Q: What does r2SCAN+D4 give for Ag2S in Cmcm?
A: The density is 7.01 g cm⁻³ and the energy relative to competing phases is -46 meV/atom.
Experiment gives Ag2S (acanthite, P21/c) a density of 7.22 g/cm³.